## Tl2CuHgBr6 [C2/m]
r2SCAN+U+rVV10 results
EFG V_zz (Hg): -47.2 ×10²¹ V/m²
(V_xx − V_yy)/V_zz at the Hg site: 0.16
Hg quadrupolar coupling magnitude: 442 MHz
highest Hg NQR frequency: 222 MHz

## BaPt4In [F-43m]
r2SCAN results
EFG V_zz (Pt): -25.5 ×10²¹ V/m²
(V_xx − V_yy)/V_zz at the Pt site: 0.00

## BaPtZn2Ge [I4mm]
r2SCAN results
EFG V_zz (Pt): -14.7 ×10²¹ V/m²
(V_xx − V_yy)/V_zz at the Pt site: 0.00

## HgGe2I4 [R-3m]
r2SCAN+rVV10 results
EFG V_zz (Hg): -1.81 ×10²¹ V/m²
(V_xx − V_yy)/V_zz at the Hg site: 0.00
Hg quadrupolar coupling magnitude: 17.0 MHz
highest Hg NQR frequency: 8.49 MHz

## AuSbO4 [Cmmm]
r2SCAN+rVV10 results
EFG V_zz (Au): -27.4 ×10²¹ V/m²
(V_xx − V_yy)/V_zz at the Au site: 0.61
Au quadrupolar coupling magnitude: 363 MHz
highest Au NQR frequency: 192 MHz

## NiIrGaAl [P4mm]
r2SCAN results
EFG V_zz (Ir): 2.16 ×10²¹ V/m²
(V_xx − V_yy)/V_zz at the Ir site: 0.00

## LaIr2Zn5 [Immm]
r2SCAN results
EFG V_zz (Ir): 5.51 ×10²¹ V/m²
(V_xx − V_yy)/V_zz at the Ir site: 0.58

## FePtAu2 [P4mm]
r2SCAN results
EFG V_zz (Pt): 10.1 ×10²¹ V/m²
(V_xx − V_yy)/V_zz at the Pt site: 0.00

## AuSn2Bi [Cmcm]
r2SCAN+rVV10 results
EFG V_zz (Au): -14.9 ×10²¹ V/m²
(V_xx − V_yy)/V_zz at the Au site: 0.80
Au quadrupolar coupling magnitude: 197 MHz
highest Au NQR frequency: 108 MHz

## Pd2AuSn2 [P3m1]
r2SCAN results
EFG V_zz (Au): -16.2 ×10²¹ V/m²
(V_xx − V_yy)/V_zz at the Au site: 0.00
Au quadrupolar coupling magnitude: 214 MHz
highest Au NQR frequency: 107 MHz

## Mg8Ir [I4/mmm]
r2SCAN results
EFG V_zz (Ir): 7.46 ×10²¹ V/m²
(V_xx − V_yy)/V_zz at the Ir site: 0.00
Ir quadrupolar coupling magnitude: 147 MHz
highest Ir NQR frequency: 73.6 MHz

## YIr2Al2 [I4/mmm]
r2SCAN results
EFG V_zz (Ir): -26.1 ×10²¹ V/m²
(V_xx − V_yy)/V_zz at the Ir site: 0.00
Ir quadrupolar coupling magnitude: 515 MHz
highest Ir NQR frequency: 258 MHz

## CaAu2F8 [Pnnm]
r2SCAN results
EFG V_zz (Au): -19.5 ×10²¹ V/m²
(V_xx − V_yy)/V_zz at the Au site: 0.29

## Cs3TlAu6S5 [P31m]
r2SCAN+rVV10 results
EFG V_zz (Au): -53.6 ×10²¹ V/m²
(V_xx − V_yy)/V_zz at the Au site: 0.08
Au quadrupolar coupling magnitude: 709 MHz
highest Au NQR frequency: 355 MHz

## La4IrPd2 [C2/m]
r2SCAN results
EFG V_zz (Ir): -11.7 ×10²¹ V/m²
(V_xx − V_yy)/V_zz at the Ir site: 0.35
Ir quadrupolar coupling magnitude: 231 MHz
highest Ir NQR frequency: 118 MHz

## Ba6SnO2 [C2/m]
r2SCAN+rVV10 results
EFG V_zz (Sn): -5.56 ×10²¹ V/m²
(V_xx − V_yy)/V_zz at the Sn site: 0.59
EFG V_zz (O): -1.26 ×10²¹ V/m²
(V_xx − V_yy)/V_zz at the O site: 0.58
O quadrupolar coupling magnitude: 0.777 MHz
highest O NQR frequency: 0.221 MHz